{"compound": "SiCl2CH3* → SiClCH3* + Cl* on Ir(111)", "method": "RPBE//rev-vdW-DF2", "remark": "not checked against measurements", "reaction energy relative to isolated adsorbed species, without coadsorbate interactions [eV]": -0.20}
{"compound": "Ge(100) (2×1) dimer surface, one OH and one H per dimer, OH on the same-side atom of successive dimers", "system": "reaction O-H* + SiMe3(NMe2) → O-SiMe3* + HNMe2 (first ligand exchange), 1.28 nm² cell", "method": "r²SCAN+rVV10", "zero-point energy correction to the activation energy from the adsorbed state [eV]": 0.03, "ΔZPE of the transition state relative to the separated reactants [eV]": 0.04, "zero-point correction to E_ads before reaction [eV]": 0.01, "difference in zero-point energy between the separated products and the separated reactants (products minus reactants) [eV]": 0.06}